At the HSE06 on r2SCAN geometries level, an O atom (bonded to 1 In, 2 Ga and 1 Zn; 3.48 Å from the defect) at an O vacancy holding one H (charge +1; as H on metal; the missing O was bonded to 2 In and 1 Ga; nearest metals In at 2.0 Å, Ga at 2.0 Å, In at 2.1 Å, Ga at 3.0 Å and In at 3.5 Å) in a-InGaZnO$_4$ (low density, 5.24 g/cc) (remark: such values missed their lab check; a learned potential made the glass) shows a ¹⁷O NMR quadrupolar coupling parameter C_Q of 2.74 MHz.